{"compound": "tetragonal cadmium diphosphide", "system": "interstitial Mn atom", "method": "r2SCAN meta-GGA", "relaxation volume of one Mn interstitial [Å³]": 30.0, "change in total magnetic moment of the cell on adding one Mn atom [Bohr magnetons]": 3}